Calculated properties

Formula	Space group	System	Functional	Remark	Result
bare Pnma-NiSi(010) (shortest cell edge along b)	-	S atom (bonded to H and C, and to Ni of the surface) of intact adsorbed MeSH, coverage 0.89 per nm²	RPBE ΔSCF on r2SCAN+rVV10 geometries	its lab check passed, but had no case like this; the thin slab distorts; the surface is metastable, as it has a lower form; at best metastable, as a reacted form is lower	binding energy E$_b$ of the sulfur 2p3/2 level with respect to the Fermi energy after calibration to one experimental line 163.86 eV
monoclinic hafnium dioxide	P2$_1$/c, No. 14	F$_{O}$-Va$_{O}$ complex, in its lowest form at each charge	DFT (r2SCAN)	the supercell may bias an open shell's anisotropy; not checked against measurements	P$_{min}$ (q = 0), lowest principal value of the elastic dipole tensor P$_{ij}$ (P > 0 for expansion) -3.3 eV; second-largest principal component of the elastic dipole tensor for charge state 0 (positive if the defect expands the lattice) -1.5 eV; maximum eigenvalue of the elastic dipole tensor P$_{ij}$ for q = 0 (positive = expansive) 3.8 eV
a-Si$_3$N$_4$ substrate with 4.3 NH$_2$ and 4.3 NH per nm² after the Mo(cht)(CO)$_3$ precursor has reacted to give surface-bound Mo(cht)(CO)$_2$ and free CO	-	reaction Mo(cht)(CO)2* + H2 → MoH(cht)(CO)2* + H* (with that H on an atom that held the fragment), 1.16 nm² cell	ωB97M-V//r2SCAN+rVV10	not checked against measurements; its edge-sharing tetrahedra may be unusually reactive; one patch of a glass that a learned potential made; other bonds change too; the reference surface relaxed to a lower form; the slab has a lower form	ΔE$_r$ for forming the adsorbed products from the non-interacting reactants 0.54 eV
amorphous InGaZnO$_4$	-	O atom (bonded to 2 In and 2 Ga; 3.74 Å from the defect) at an O vacancy (charge 0; the missing O was bonded to 2 In, 1 Ga and 1 Zn; nearest metals In at 1.9 Å, Zn at 2.0 Å, Ga at 2.0 Å, In at 2.1 Å and Zn at 3.3 Å)	HSE06 on r2SCAN geometries	such values missed their lab check; a learned potential made the glass	electric quadrupole coupling constant C_Q of the O-17 nucleus 2.80 MHz
reaction Mo(CH2CHCH2)Cp(CO)2(g) + 1/3 CH3OH(g) → Mo(s) + 8/3 CH2CCH2(g) + 1/3 HCHO(g) + 2 CO(g)	-	-	r2SCAN+rVV10//rev-vdW-DF2	this method missed its lab check, putting depositions too far uphill	electronic energy of reaction 6.35 eV; ΔG$_{rxn}$ (200 °C, each gas at 1 bar) 3.04 eV; ΔG$_{rxn}$ (300 °C, each gas at 1 bar) 2.43 eV; ΔG$_{rxn}$ (400 °C, each gas at 1 bar) 1.83 eV
gas-phase reaction SnH3(NHMe) → SnH4 + HN=CH2	-	-	transition-state theory on ωB97M(2)//PBE0-D3(BJ)	not checked against measurements	log10 k∞ (s⁻¹) at 200 °C -18.2; log10 k∞ (s⁻¹) at 300 °C -12.8; log10 k∞ (s⁻¹) at 400 °C -9.0
rhodium (211) surface with adsorbed PF$_3$	-	1.07 nm² cell	rev-vdW-DF2	-	surface work function at 6.6 adsorbates/nm² 5.90 eV; average net Bader charge on each adsorbate at 6.6 nm^-2 0.02 e
amorphous SiO$_2$ with 4.1 OH/nm²	-	HfCl4 adsorbed on a full inhibitor layer of butylphosphonic acid (bound by BuPO3H2 + OH* → PC4H10O3* + H2O; 3.4 per nm²), 1.45 nm² cell	optB88-vdW//r2SCAN+rVV10	not checked against measurements; includes a rearrangement of the surface; one patch of a glass that a learned potential made; the slab has a lower form	adsorption energy for molecular (undissociated) adsorption, negative if favorable -1.96 eV
2H-molybdenum(IV) sulfide	P6$_3$/mmc, No. 194	point defect Pd$_{i}$, in the growth that favours it most, with chemical potentials relative to the elements of -0.01 eV for Pd	r2SCAN+rVV10 with HSE06 band edges	a lower state may be missing; the defect may not keep this charge in a larger cell; not checked against measurements	formation energy E$_f$ of the defect with charge +2 for a Fermi level at the top of the valence band 1.60 eV; formation energy E$_f$ of the defect with charge +1 for a Fermi level at the top of the valence band 1.36 eV
Al(N(CH3)2)I2 adsorbed on Al/Sc-terminated Al3Sc(111)	-	-	RPBE//rev-vdW-DF2	the same calculation in rev-vdW-DF2 missed its lab check	adsorption energy ΔE$_{ads}$ (exothermic negative) -0.96 eV; ΔE$_{form}$, energy zero set by solid Al and CH$_4$, NH$_3$, HI and H$_2$ gases -0.76 eV
solid Zr(hmds)(C5H5)Cl2	-	molecular crystal, space group P-1, 2 formula units per primitive cell, hypothetical packing copied from the Ti analogue	rev-vdW-DF2	-	calculated density 1.520 g/cm³
the reaction AlH(CH3)2Cl* + Cu* → Al(CH3)2Cl* + CuH* on Al-terminated θ-CuAl2(001)	-	-	r2SCAN+rVV10//rev-vdW-DF2	this method puts whole depositions too far uphill; an adsorbate has partly split; the surface itself rearranges	reaction energy for separately adsorbed reactants and products 0.06 eV
HfZrO4	Pc	F on O's site next to a vacancy of Hf, polar orthorhombic phase, Hf and Zr in alternate (001) planes, charge -3, on the O site with 2 Hf at 2.04 to 2.13 Å and 1 Zr at 2.17 Å	DFT (r2SCAN)	-	q$_{Bader}$(O) averaged over 3 atoms 3.1 Å from the defect center -1.31 e; net Bader charge of one oxygen atom located 3.3 Å from the centre of the defect -1.34 e; net Bader charge of one oxygen atom located 3.4 Å from the center of the defect, for the lower-valued of 2 kinds of site there -1.33 e; Bader charge of one O atom 3.4 Å from the defect center (higher value of the 2 types at that distance) -1.27 e; net Bader charge of one zirconium atom located 3.4 Å from the centre of the defect 2.63 e; net Bader charge of one oxygen atom located 3.5 Å from the centre of the defect -1.35 e
the gas-phase dissociative electron attachment e⁻ + TiMeCl3 → TiCl3 + CH3⁻	-	-	ωB97M-V//ωB97X-D3(BJ)	not checked against measurements	reaction threshold energy from thermochemistry at 0 K 2.06 eV
Ru segregant at the Al-terminated Mo(110)/α-Al$_2$O$_3$(0001) coincidence interface	-	one solute atom per 0.77 nm², matched at 11:4 surface cells, rotated by 7.1°, Al2O3 strained by 2.4% and -3.9%	DFT (r2SCAN)	not checked against measurements; an idealized interface, with no sites tried inside the Al2O3; the cell's two interfaces act on each other across the thin layer	free-surface segregation energy of a solute from a substitutional site in bulk Mo to the Mo fracture surface (negative if bound) -1.17 eV
substitutional chlorine impurity (Cl_O) in amorphous In-Ga-Zn-O of composition In:Ga:Zn = 1:1:2	-	at an O site originally bonded to Zn at 1.97 Å, In at 2.12 Å, In at 2.17 Å, In at 2.30 Å	hybrid DFT (HSE06)	a learned potential made the glass; not checked against measurements; one site in one model; includes a lasting rearrangement of the glass	E$_{CBM}$ - E(-/+) -0.01 eV